Simulation summary

Sn3Sb2Se6 (P-31m), (10-11) surface, 9.3 Å film by HSE06 -> computed minimum direct band gap 1.044 eV
B1 Se1 (Fmm2), 2D form, 2 layers by HSE06+D3 (remark: doubtful: the cell may not be fully relaxed) -> computed minimum direct band gap 3.910 eV, hole effective mass (harmonic mean over directions) 6.618 m0
Ca2 N3 Nb1 (C2/c), (001) surface plane, 10.5 Å film by PBEsol -> computed minimum direct band gap 1.750 eV
LaSbP2 (Cm), (010) surface, 4.0 Å film by HLE17 (remark: doubtful: the cells may differ in a second way, such as a distortion that only some of them made, so their differences needn't come from the stated change) -> computed minimum direct band gap 0.746 eV